Calculated properties

When monoclinic Mg3Y4Ru2 in P2/m is calculated with r²SCAN, the lattice constant a is 7.374 Å, the unit-cell parameter b is 3.983 Å, the unit-cell parameter c is 8.167 Å, the calculated density is 4.639 g/cm³, the average nearest-neighbor distance ⟨dNN⟩ is 2.769 Å and the β (conventional cell) is 109.7 deg.
When a Mo-on-Ru substitution in tetragonal Ru2Al3 in I4/mmm (1 of 10 replaced) is calculated with r²SCAN, the lattice constant a is 3.094 Å, the unit-cell parameter c is 14.34 Å, the average bond length at the dopant site (14 nearest neighbors) is 2.830 Å and the per-atom volume change ΔV/V0 is 1.572 %.
We ran r²SCAN on KCr5Se8 in C2/m and found that its lattice constant a is 18.96 Å, its unit-cell parameter b is 3.677 Å and its unit-cell parameter c is 9.102 Å.
We ran r²SCAN on a Ba-on-Sr substitution in monoclinic Sr2ScBiO6 in P2_1/c (1 of 8 replaced) and found that its lattice constant a is 5.812 Å, its unit-cell parameter b is 5.835 Å, its unit-cell parameter c is 10.07 Å, its average bond length at the dopant site (8 nearest neighbors) is 2.805 Å and its per-atom volume change ΔV/V0 is 0.948 %.
We ran r²SCAN on Ga substituting for In in Zr3InC in Cmcm (1 in 6) and found that its lattice constant a is 3.431 Å, its unit-cell parameter b is 11.92 Å, its unit-cell parameter c is 9.261 Å, its average bond length at the dopant site (8 nearest neighbors) is 2.981 Å and its per-atom volume change ΔV/V0 is -1.169 %.
We ran r²SCAN on Ga substituting for Si in Cu2HgSiS3Te in Cm (1 in 4) and found that its lattice constant a is 8.030 Å, its unit-cell parameter b is 7.924 Å, its unit-cell parameter c is 6.644 Å, its average bond length at the dopant site (3 nearest neighbors) is 2.287 Å and its per-atom volume change ΔV/V0 is 0.719 %.
We ran PBEsol on an Er-on-Hf substitution (4-fold site) in tetragonal Hf3Si2 in P4/mbm (8.33% Er substitution) and found that its lattice constant a is 7.033 Å, its unit-cell parameter c is 3.599 Å, its average bond length at the dopant site (4 nearest neighbors) is 2.832 Å and its per-atom volume change ΔV/V0 is 1.355 %.
When a Ni-on-Cu substitution in cubic LaYCu2 in Fm-3m (1 of 16 replaced) is calculated with r²SCAN, the lattice constant a is 7.112 Å, the average bond length at the dopant site (8 nearest neighbors) is 3.032 Å and the per-atom volume change ΔV/V0 is -0.440 %.
When trigonal Sn3PtS3Se5 in P3m1 is calculated with r2SCAN+rVV10, the lattice constant a is 3.736 Å and the unit-cell parameter c is 23.67 Å.
When Ta substituting for Nb (12-fold site) in Nb5As4 in I4/m (1 in 15) is calculated with r²SCAN, the lattice constant a is 9.894 Å, the unit-cell parameter c is 3.468 Å, the average bond length at the dopant site (12 nearest neighbors) is 2.872 Å and the per-atom volume change ΔV/V0 is -0.044 %.
When Zn substituting for Pd (site 2 of 3) in Zr3Pd4 in R-3 (1 in 16) is calculated with r²SCAN, the lattice constant a is 12.62 Å, the unit-cell parameter c is 5.526 Å, the average bond length at the dopant site (8 nearest neighbors) is 2.913 Å and the per-atom volume change ΔV/V0 is 0.462 %.
When a P-on-S substitution (3-fold site) in rhombohedral KMo6S8 in R-3 (1 of 16 replaced) is calculated with r²SCAN, the lattice constant a is 9.318 Å, the unit-cell parameter c is 11.80 Å, the average bond length at the dopant site (3 nearest neighbors) is 2.414 Å and the per-atom volume change ΔV/V0 is 0.340 %.
When an Al-on-Zn substitution (next to 4 Te) in tetragonal Zn5SSe2Te2 in I-4m2 (1 of 15 replaced) is calculated with r²SCAN, the lattice constant a is 4.125 Å, the unit-cell parameter c is 28.96 Å, the average bond length at the dopant site (4 nearest neighbors) is 2.630 Å and the per-atom volume change ΔV/V0 is 1.544 %.
We ran r2SCAN+rVV10 on monoclinic Ta2Mo2Se7Te in Pm and found that its lattice constant a is 5.914 Å, its unit-cell parameter b is 3.412 Å and its unit-cell parameter c is 13.13 Å.
We ran PBEsol on a (110)-oriented film of MgScGa (roughly 9 angstroms thick) and found that its lattice constant a is 4.532 Å, its unit-cell parameter b is 6.409 Å, its average nearest-neighbor distance ⟨dNN⟩ is 2.733 Å and its thickness excluding van der Waals radii is 6.865 Å.
We ran PBEsol on a Sb-on-Fe substitution (next to 8 Fe) in cubic Fe11Si5 in Pm-3m (1 of 22 replaced) and found that its lattice constant a is 5.548 Å, its average bond length at the dopant site (8 nearest neighbors) is 2.449 Å and its per-atom volume change ΔV/V0 is 2.515 %.